DFT results

crystal  case  functional  remark  defect formation energy at the valence band maximum (q = +5) [eV]  defect formation energy at the valence band maximum (q = +4) [eV]
4H-silicon carbide  Pb_C, 2b site, 4-fold coordinated by Si, average neighbour distance 1.88 Å, at the chemical potentials giving the lowest formation energy, μ_Pb = 0 eV and μ_C = -0.59 eV referenced to the elements  r2SCAN with HSE06 band edges  not converged with the cell's size; the defect may not keep this charge in a larger cell; an unsure finite-size correction; not checked against measurements  7.45  6.87